HSE06 run on zincblende GaAs, Se–Si defect pair (Se_As–Si_Ga) (remark: shallow levels aren't counted) finished: q_max (most positive stable charge) = 2 e, lowest stable charge state = 0 e
HSE06 run on BiHP4O12 (P-1), (010) surface, ending in H (out of HO) over O, O, P, O (out of HO) and PO, from the bulk band edges finished: CBM depth below vacuum = 2.38 eV
HSE06 run on (100)-oriented Al2TiO5 surface (#36), top layer Al2TiO5, then Al2TiO5, from the bulk band edges finished: VBM depth below vacuum = 7.87 eV
r²SCAN run on (0001)-oriented ScRu6P4 surface (#187), top layer ScRu3P, then Ru3P3 finished: electron work function = 4.32 eV
RPA+ on HSE06's orbitals run on zincblende ZnTe, Sb_i diffusion, q = -1 (remark: The final single points moved r2SCAN's barrier by +0.14 eV, so it depends on the k-points, or on which electronic state a run finds; this method missed its lab check) finished: barrier to long-range migration in 3D = 0.49 eV
r2SCAN with HSE06 band edges run on Li2GeO3 (#36), O interstitial (O_i) finished: full width at half maximum of the emission band at room temperature for hole capture at charge -1 = 0.84 eV
HSE06 run on BaSr3Ti4O12 (I4mm), (100) surface, ending in half a plane of Ti4O8 over BaSr3O4, from the bulk band edges finished: CBM depth below vacuum = 3.15 eV
r²SCAN run on (100)-oriented Ni3Pt surface (#123), top layer half a layer of Ni, then NiPt finished: directionally averaged tensile surface stress = 1.0 N/m
r²SCAN run on Sr3Al2O6 (I4/mmm), (105) surface, ending in O over O, from the bulk band edges finished: VBM depth below vacuum = 4.66 eV
r²SCAN run on (100)-oriented Mg4Rh7P6 surface (#229), top layer P, then Mg4Rh2 and, on the other side, top layer Rh5P4, then P finished: average surface formation energy = 1.64 J/m², isotropic part of the mean tensile surface stress = 2.7 N/m
r²SCAN run on (21-30)-oriented VS surface (#194), top layer S, then 2 V, S and S finished: E − E_VBM of occupied surface states = 0.12 eV, depth of empty surface states below the conduction band minimum = 0.52 eV, directionally averaged tensile surface stress = 0.3 N/m
r²SCAN run on (101)-oriented Ti2Pd2InBi surface (#122), top layer Pd, then TiBi, Pd and TiIn and, on the other side, top layer TiBi, then Pd and TiIn finished: average surface formation energy = 1.43 J/m², isotropic part of the mean tensile surface stress = 1.5 N/m